## La3O8 (P-31m)
GGA-PBEsol results
electronic density of states near the Fermi level (within about 0.4 eV): 1.629 states/eV per atom
highest Gamma-point phonon wavenumber of the calculated cell: 412.2 cm⁻¹

## Heusler InPd$_{2}$Er, neutral antisite indium on the palladium sublattice, calculated in a cell of 32 atoms
r²SCAN results
remark: doubtful
electronic density of states near the Fermi level (within about 0.4 eV): 1.280 states/eV per atom
total magnetization of the cell: 23.94 Bohr magnetons